Ta2NiTe7 in C2/m / r2SCAN+rVV10 / nickel 3d density of states at the Fermi energy per eV per nickel atom 0.071 / tantalum 5d density of states at the Fermi energy per eV per tantalum atom 0.23 / tellurium 5s density of states at the Fermi energy per eV per tellurium atom 0.003 / tellurium 5p density of states at the Fermi energy per eV per tellurium atom 0.12